{"formula": "Y2Co5P2", "sg": "P4/mmm", "xc": "HSE", "remark": "doubtful: it relaxed to a cell whose proportions differ from the given one's by over 8%", "calculated bandgap [eV]": 0.00}